DFT results

Q: What does HSE06 ΔSCF on r2SCAN+rVV10 geometries give for a Cl atom (in Cl3Si; bonded to Si; one of 3 alike) of reacted SiCl4 (split into Cl3Si (on O) and Cl (on Hf)) on HfO2 (amorphous, 6.7 surface F per nm²) (surface coverage 0.84 nm⁻²) (remark: not checked against measurements; one small patch, and a learned potential made the glass; the surface is metastable, as it has a lower form; other products may be lower)?
A: The core-level Cl 2p3/2 binding-energy shift (relative to Cl bonded to Si in gaseous SiCl4) is -1.07 eV.